We ran r2SCAN+rVV10 on ZnEt2 adsorbed on GaAs(100)-(2×2), ending in As-S pairs (coverage 0.78 per nm², reacted: split into ZnC2H5 (on As and S) and C2H5 (on As), 1 Zn-C bond opened) (remark: not checked against measurements; other products may be lower) and found that its reactive chemisorption energy, gas-phase reference (negative = exothermic) is -2.39 eV.
When Cl$_{2}$ adsorbed on aminated monoclinic HfO$_{2}$ (001) with surface densities of 3.8 bridging NH$_{2}$ and 3.8 bridging OH per nm² (coverage 0.95 per nm², reacted: split into Cl (on Hf) and Cl (on N), 1 Cl-Cl bond opened) is calculated with r2SCAN+rVV10 (remark: not checked against measurements; the surface is metastable, as it has a lower form; other products may be lower), the reactive chemisorption energy, gas-phase reference (negative = exothermic) is -1.51 eV.
When XeF2 adsorbed on hydroxylated β-Ga2O3(010), with 5.8 terminal OH and 5.8 bridging OH per nm² (coverage 0.73 per nm², reacted: split into Xe (unbound) and 2 × F (on Ga), 2 Xe-F bonds opened) is calculated with HSE06-D3//r2SCAN+rVV10 (remark: not checked against measurements; other products may be lower), the reactive chemisorption energy, gas-phase reference (negative = exothermic) is -1.41 eV.
We ran r2SCAN+rVV10 on hexafluoroacetylacetone (enol) adsorbed on GaN(0001), with OH on three in four of the top Ga atoms and H2O on the rest (coverage 0.95 per nm², reacted: split into C5HO2F6 (unbound) and H (on O), 1 O-H bond opened) (remark: not checked against measurements; the slab has an unscreened polarization field; the surface is metastable, as it has a lower form; other products may be lower) and found that its reactive chemisorption energy, gas-phase reference (negative = exothermic) is -1.02 eV.
When NH2 adsorbed on α-cristobalite SiO2(101) with 4.9 OCH3 per nm² (coverage 0.61 per nm², reacted: split into CH4N (with CH3 from the surface, unbound) and H (on O), 1 N-H bond opened) is calculated with ωB97M-V//r2SCAN+rVV10 (remark: not checked against measurements; other products may be lower), the reactive chemisorption energy, gas-phase reference (negative = exothermic) is -1.01 eV.
We ran r2SCAN+rVV10 on Sn(NMe2)4 adsorbed on hydroxylated rutile SnO2(110), with 4.7 terminal OH and 4.7 bridging OH per nm² (coverage 0.78 per nm², reacted: SnC8H25N4 (with H from the surface, on O)) (remark: not checked against measurements; depends on the slab's thickness; other products may be lower) and found that its reactive chemisorption energy, gas-phase reference (negative = exothermic) is -1.89 eV.
We ran RPBE-D3//r2SCAN+rVV10 on acetic acid adsorbed on fluorinated wurtzite ZnO(0001), with 5.6 bridging F per nm² (coverage 0.92 per nm², reacted: split into C2H3O2 (on Zn) and H (on F), 1 O-H bond opened) (remark: not checked against measurements; the slab has an unscreened polarization field; other products may be lower) and found that its reactive chemisorption energy, gas-phase reference (negative = exothermic) is -1.53 eV.
When Ni(100) with adsorbed CF$_{2}$ and no other surface species or termination layer (coverage 1.04 per nm², reacted: split into CF (on Ni) and F (on Ni), 1 C-F bond opened) is calculated with vdW-DF2 (remark: the same calculation in r2SCAN+rVV10 missed its lab check; other products may be lower), the reactive chemisorption energy, gas-phase reference (negative = exothermic) is -3.48 eV.